Calculated properties

gas-phase protolysis ScCp2Cl + CH3CH2OH → Sc(CH3CH2O)Cp2 + HCl / r2SCAN-D4//ωB97X-D3(BJ) (remark: the same calculation in ωB97M-V missed its lab check on transition metals' reaction enthalpies) / enthalpy change of the reaction at 298 K 47.2 kJ mol⁻¹
gas-phase formation of WO(PH2)F3 and HF from WOF4 and PH3 by protonolysis / CCSD(T)//ωB97X-D3(BJ) (remark: the same calculation in ωB97M-V missed its lab check on transition metals' reaction enthalpies) / enthalpy change of the reaction at 298 K 99.7 kJ mol⁻¹
bimolecular gas-phase exchange SnHCl + SiH4 → SnH2 + SiH3Cl / PBE0-D3(BJ)//ωB97X-D3(BJ) (remark: not checked against measurements) / enthalpy change of the reaction at 298 K 50.1 kJ mol⁻¹
bimolecular gas-phase exchange TaH(CH3O)4 + AlH3 → TaH2(CH3O)3 + AlH2(CH3O) / PBE0-D3(BJ)//ωB97X-D3(BJ) (remark: not checked against measurements) / enthalpy change of the reaction at 298 K 12.3 kJ mol⁻¹
gas-phase ligand exchange Ir(hfac)(CO)2 + SiH3N(CH3)2 → Ir(N(CH3)2)(CO)2 + SiH3OC(CF3)(CHC(CF3)(O)), hfac: hexafluoroacetylacetonate / ωB97M-V//ωB97X-D3(BJ) (remark: not checked against measurements) / enthalpy change of the reaction at 298 K 125.9 kJ mol⁻¹ / Gibbs free energy of reaction at 100 °C and 1 bar 119.4 kJ mol⁻¹ / Gibbs free energy of reaction at 200 °C and 1 bar 117.8 kJ mol⁻¹ / Gibbs free energy of reaction at 300 °C and 1 bar 116.3 kJ mol⁻¹ / Gibbs free energy of reaction at 400 °C and 1 bar 114.7 kJ mol⁻¹
the gas-phase protolysis Nb((CH3)3CN)(N(CH3)2)3 + H2O2 → Nb((CH3)3CN)(N(CH3)2)2(OOH) + HN(CH3)2 / PBE0-D3(BJ)//ωB97X-D3(BJ) (remark: the same calculation in ωB97M-V missed its lab check on transition metals' reaction enthalpies) / enthalpy change of the reaction at 298 K -61.9 kJ mol⁻¹
homogeneous gas reaction CrO2Cl2 + BCl3 → CrO(BCl2O)Cl3 (addition route) / ωB97M-V//ωB97X-D3(BJ) (remark: not checked against measurements) / enthalpy change of the reaction at 298 K 57.2 kJ mol⁻¹ / Gibbs free energy of reaction at 100 °C and 1 bar 116.6 kJ mol⁻¹ / Gibbs free energy of reaction at 200 °C and 1 bar 133.6 kJ mol⁻¹ / Gibbs free energy of reaction at 300 °C and 1 bar 150.6 kJ mol⁻¹ / Gibbs free energy of reaction at 400 °C and 1 bar 167.6 kJ mol⁻¹
the gas-phase protolysis W(OH)2F4 + H2O → W(OH)3F3 + HF / PBE0-D3(BJ)//ωB97X-D3(BJ) (remark: the same calculation in ωB97M-V missed its lab check on transition metals' reaction enthalpies) / enthalpy change of the reaction at 298 K 19.7 kJ mol⁻¹
the gas-phase protolysis Ta((CH3)3CN)(N(CH3)2)3 + CH3CH(CH3)OH → Ta(CH3CH(CH3)O)((CH3)3CN)(N(CH3)2)2 + HN(CH3)2 / ωB97M-V//ωB97X-D3(BJ) (remark: this method missed its lab check on transition metals' reaction enthalpies) / enthalpy change of the reaction at 298 K -65.5 kJ mol⁻¹ / Gibbs free energy of reaction at 100 °C and 1 bar -65.6 kJ mol⁻¹ / Gibbs free energy of reaction at 200 °C and 1 bar -64.8 kJ mol⁻¹ / Gibbs free energy of reaction at 300 °C and 1 bar -63.8 kJ mol⁻¹ / Gibbs free energy of reaction at 400 °C and 1 bar -62.7 kJ mol⁻¹
bimolecular gas-phase exchange VCl4 + SiH2I2 → VCl3I + SiH2ClI / ωB97M-V//ωB97X-D3(BJ) (remark: not checked against measurements) / enthalpy change of the reaction at 298 K -9.5 kJ mol⁻¹ / Gibbs free energy of reaction at 100 °C and 1 bar -15.5 kJ mol⁻¹ / Gibbs free energy of reaction at 200 °C and 1 bar -17.0 kJ mol⁻¹ / Gibbs free energy of reaction at 300 °C and 1 bar -18.4 kJ mol⁻¹ / Gibbs free energy of reaction at 400 °C and 1 bar -19.8 kJ mol⁻¹
the gas-phase ligand exchange In(CH3)F2 + Al(CH3)3 → In(CH3)2F + Al(CH3)2F / ωB97M-V//ωB97X-D3(BJ) (remark: not checked against measurements) / enthalpy change of the reaction at 298 K -119.7 kJ mol⁻¹ / Gibbs free energy of reaction at 100 °C and 1 bar -122.0 kJ mol⁻¹ / Gibbs free energy of reaction at 200 °C and 1 bar -122.6 kJ mol⁻¹ / Gibbs free energy of reaction at 300 °C and 1 bar -123.2 kJ mol⁻¹ / Gibbs free energy of reaction at 400 °C and 1 bar -123.8 kJ mol⁻¹
the gas-phase ligand exchange W(CH3)3Cl3 + Al(CH3)3 → W(CH3)4Cl2 + Al(CH3)2Cl / CCSD(T)//ωB97X-D3(BJ) (remark: not checked against measurements) / enthalpy change of the reaction at 298 K -63.4 kJ mol⁻¹